Calculations on Y2ZnTe in R-3m (spin-orbit: if heavy) with Ziman's formula (on r2SCAN's electron-phonon coupling, with PBEsol's spin-orbit correction) yield a relative increase in electron-phonon resistivity with temperature at room temperature in r²SCAN (spin-orbit correction included, if any) of 0.348 % per K.
Calculations on Sc2HfN2 in Immm with Ziman's formula (on r2SCAN's electron-phonon coupling, with PBEsol's spin-orbit correction) yield a relative increase in electron-phonon resistivity with temperature at room temperature in r²SCAN (spin-orbit correction included, if any) of 0.445 % per K.
With Ziman's formula (on r2SCAN's electron-phonon coupling, with PBEsol's spin-orbit correction), we obtain for BGe₂Ir₃Sc₃ in P-62m a relative increase in electron-phonon resistivity with temperature at room temperature in r²SCAN (spin-orbit correction included, if any) of 0.364 % per K.
Calculations on TiTa₅C₄ (titanium tantalum carbide) in C2/m with Ziman's formula (on r2SCAN's electron-phonon coupling, with PBEsol's spin-orbit correction) yield a relative increase in electron-phonon resistivity with temperature at room temperature in r²SCAN (spin-orbit correction included, if any) of 0.426 % per K.